Simulation summary

[DFT-r2SCAN] Li4BiGaO6 [C2]: Bi 6s electron count per atom (filled states) = 1.0, centroid of the occupied Bi 6s PDOS (E_VBM = 0) = -8.22 eV, Bi 6p electron count per atom (filled states) = 1.1, centroid of the occupied Bi 6p PDOS (E_VBM = 0) = -3.64 eV, Ga 4s electron count per atom (filled states) = 0.5, centroid of the occupied Ga 4s PDOS (E_VBM = 0) = -4.87 eV
[r2SCAN+U] Pu2HBr3 [C2/m]: Pu 6d electron count per atom (filled states) = 1.6, Pu 5f electron count per atom (filled states) = 5.7, centre of gravity of the occupied Pu 5f states with respect to the Fermi energy = -1.05 eV, H 1s electron count per atom (filled states) = 1.1, centre of gravity of the occupied H 1s states with respect to the Fermi energy = -4.77 eV, Br 4p electron count per atom (filled states) = 5.2
[DFT-r2SCAN] hcp Co [P63/mmc]: Co 3d electron count per atom (filled states) = 7.8, centre of gravity of the occupied Co 3d states with respect to the Fermi energy = -2.70 eV
[r2SCAN+U] orthorhombic LuFeO3: O 2p electron count per atom (filled states) = 5.1, centroid of the occupied O 2p PDOS (E_VBM = 0) = -2.55 eV
[r2SCAN+U] Cu3GeCl2F6 [C2/m]: Cu 3d electron count per atom (filled states) = 9.7, centre of gravity of the occupied Cu 3d states with respect to the Fermi energy = -2.20 eV, Ge 4s electron count per atom (filled states) = 0.5, centre of gravity of the occupied Ge 4s states with respect to the Fermi energy = -9.89 eV, Ge 4p electron count per atom (filled states) = 0.7, centre of gravity of the occupied Ge 4p states with respect to the Fermi energy = -7.14 eV
[DFT-r2SCAN] Co2RuInN [P4/mmm]: In 5p electron count per atom (filled states) = 2.2, centre of gravity of the occupied In 5p states with respect to the Fermi energy = -4.00 eV, N 2p electron count per atom (filled states) = 4.2, centre of gravity of the occupied N 2p states with respect to the Fermi energy = -6.98 eV
[r2SCAN+rVV10] Cs2Hg3Sn2S8 [P-1]: Sn 5p electron count per atom (filled states) = 2.0, S 3p electron count per atom (filled states) = 4.8, centroid of the occupied S 3p PDOS (E_VBM = 0) = -1.76 eV
[DFT-r2SCAN] K2Ti4O9 [C2/m]: K 3p electron count per atom (filled states) = 6.0, centroid of the occupied K 3p PDOS (E_VBM = 0) = -11.38 eV, Ti 3d electron count per atom (filled states) = 2.0, centroid of the occupied Ti 3d PDOS (E_VBM = 0) = -2.65 eV, O 2p electron count per atom (filled states) = 4.9, centroid of the occupied O 2p PDOS (E_VBM = 0) = -1.88 eV
[DFT-r2SCAN] LuMn2Si2 [I4/mmm]: Lu 5d electron count per atom (filled states) = 2.4, centre of gravity of the occupied Lu 5d states with respect to the Fermi energy = -3.01 eV, Lu 4f electron count per atom (filled states) = 14, centre of gravity of the occupied Lu 4f states with respect to the Fermi energy = -4.61 eV, Mn 3d electron count per atom (filled states) = 5.9, centre of gravity of the occupied Mn 3d states with respect to the Fermi energy = -2.15 eV
[DFT-r2SCAN] Ba2CuZn3Ge4 [P-4m2]: Ge 4s electron count per atom (filled states) = 1.7, centre of gravity of the occupied Ge 4s states with respect to the Fermi energy = -8.23 eV, Ge 4p electron count per atom (filled states) = 3.7, centre of gravity of the occupied Ge 4p states with respect to the Fermi energy = -2.48 eV
[DFT-r2SCAN] PdGeRuO6 [P42nm]: Pd 4d electron count per atom (filled states) = 7.9, centroid of the occupied Pd 4d PDOS (E_VBM = 0) = -4.40 eV, Ge 4s electron count per atom (filled states) = 0.6, centroid of the occupied Ge 4s PDOS (E_VBM = 0) = -8.81 eV, Ge 4p electron count per atom (filled states) = 0.9, centroid of the occupied Ge 4p PDOS (E_VBM = 0) = -6.14 eV
[DFT-r2SCAN] NbGe [Cmcm]: Nb 4d electron count per atom (filled states) = 4.3, centre of gravity of the occupied Nb 4d states with respect to the Fermi energy = -1.82 eV, Ge 4s electron count per atom (filled states) = 1.3, centre of gravity of the occupied Ge 4s states with respect to the Fermi energy = -8.37 eV, Ge 4p electron count per atom (filled states) = 2.7, centre of gravity of the occupied Ge 4p states with respect to the Fermi energy = -2.61 eV
[DFT-r2SCAN] La3PrZr4O14 [R-3m]: La 5d electron count per atom (filled states) = 1.1, centroid of the occupied La 5d PDOS (E_VBM = 0) = -2.27 eV, La 4f electron count per atom (filled states) = 0.2, centroid of the occupied La 4f PDOS (E_VBM = 0) = -1.23 eV, Pr 5d electron count per atom (filled states) = 1.1, centroid of the occupied Pr 5d PDOS (E_VBM = 0) = -2.27 eV
[r2SCAN+rVV10] Cs3CeAc3Te8 [R-3m]: Cs 5p electron count per atom (filled states) = 6.0, centroid of the occupied Cs 5p PDOS (E_VBM = 0) = -8.00 eV, Ce 5d electron count per atom (filled states) = 2.1, Ce 4f electron count per atom (filled states) = 1.1, centroid of the occupied Ce 4f PDOS (E_VBM = 0) = -0.35 eV, Ac 6d electron count per atom (filled states) = 1.8
[DFT-r2SCAN] BaCu2Al5 [Immm]: Ba 5p electron count per atom (filled states) = 5.9, centre of gravity of the occupied Ba 5p states with respect to the Fermi energy = -13.38 eV, Cu 3d electron count per atom (filled states) = 9.7, centre of gravity of the occupied Cu 3d states with respect to the Fermi energy = -4.09 eV, Al 3p electron count per atom (filled states) = 2.4, centre of gravity of the occupied Al 3p states with respect to the Fermi energy = -3.39 eV
[DFT-r2SCAN] Cu6TiMoSe8 [P-42m]: Se 4p electron count per atom (filled states) = 4.6, centre of gravity of the occupied Se 4p states with respect to the Fermi energy = -3.83 eV
[r2SCAN+rVV10] La3MnAlSe7 [P63]: La 5d electron count per atom (filled states) = 1.8, La 4f electron count per atom (filled states) = 0.2, centroid of the occupied La 4f PDOS (E_VBM = 0) = -1.53 eV, Mn 3d electron count per atom (filled states) = 5.3, centroid of the occupied Mn 3d PDOS (E_VBM = 0) = -2.79 eV, Al 3p electron count per atom (filled states) = 1.7
[DFT-r2SCAN] Mg2RhIn [P4/mmm]: Rh 4d electron count per atom (filled states) = 8.9, centre of gravity of the occupied Rh 4d states with respect to the Fermi energy = -2.03 eV, In 5s electron count per atom (filled states) = 1.4, centre of gravity of the occupied In 5s states with respect to the Fermi energy = -5.52 eV, In 5p electron count per atom (filled states) = 2.7, centre of gravity of the occupied In 5p states with respect to the Fermi energy = -3.09 eV
[r2SCAN+rVV10] Cs4UNp3Se8 [R-3m]: Cs 5p electron count per atom (filled states) = 6.0, centre of gravity of the occupied Cs 5p states with respect to the Fermi energy = -10.17 eV, U 6d electron count per atom (filled states) = 2.0, U 5f electron count per atom (filled states) = 3.1, centre of gravity of the occupied U 5f states with respect to the Fermi energy = -0.63 eV, Np 6d electron count per atom (filled states) = 1.9
[DFT-r2SCAN] Ho4O4(BO3)Cl [P21/c]: Ho 5d electron count per atom (filled states) = 1.2, centroid of the occupied Ho 5d PDOS (E_VBM = 0) = -2.32 eV, B 2p electron count per atom (filled states) = 1.0, centroid of the occupied B 2p PDOS (E_VBM = 0) = -4.65 eV, O 2p electron count per atom (filled states) = 4.9, centroid of the occupied O 2p PDOS (E_VBM = 0) = -1.95 eV
[DFT-r2SCAN] ScFeBC [P4/nmm]: Sc 3d electron count per atom (filled states) = 1.7, centre of gravity of the occupied Sc 3d states with respect to the Fermi energy = -2.97 eV, Fe 3d electron count per atom (filled states) = 6.8, centre of gravity of the occupied Fe 3d states with respect to the Fermi energy = -2.50 eV, B 2p electron count per atom (filled states) = 2.6, C 2p electron count per atom (filled states) = 3.4
[DFT-r2SCAN] VB [I41/amd]: V 3d electron count per atom (filled states) = 3.9, centre of gravity of the occupied V 3d states with respect to the Fermi energy = -2.54 eV, B 2p electron count per atom (filled states) = 2.6, centre of gravity of the occupied B 2p states with respect to the Fermi energy = -4.59 eV
[r2SCAN+rVV10] KCmSiSe4 [P21]: Se 4p electron count per atom (filled states) = 4.6, centroid of the occupied Se 4p PDOS (E_VBM = 0) = -1.89 eV
[DFT-r2SCAN] La4AgIn12 [Im-3m]: In 5s electron count per atom (filled states) = 1.1, centre of gravity of the occupied In 5s states with respect to the Fermi energy = -5.42 eV, In 5p electron count per atom (filled states) = 1.9, centre of gravity of the occupied In 5p states with respect to the Fermi energy = -2.76 eV